NbReS3Te in P3m1 by PBE+D3(BJ) → near-Fermi-level density of states (DOS, window half-width ≈ 0.2 eV) 0.605 states/eV per atom
Cu3Pd3Sn2 in R-3m, pressurized to 16 GPa by revPBE → near-Fermi-level density of states (DOS, window half-width ≈ 0.2 eV) 0.276 states/eV per atom
ZrWSi4 in F222 by LDA → near-Fermi-level density of states (DOS, window half-width ≈ 0.2 eV) 0.296 states/eV per atom
Co2FeMnNi4 in Pmm2, uniaxially strained by +1% along [001], zero transverse strain by PBEsol → near-Fermi-level density of states (DOS, window half-width ≈ 0.2 eV) 1.077 states/eV per atom, spin polarisation near the Fermi level -7.98 %, maximum spin magnetic moment on a single atom 2.773 Bohr magnetons, ΔE vs. the undeformed cell 0.893 meV per atom, σ (uniaxial, tension positive) 2.748 GPa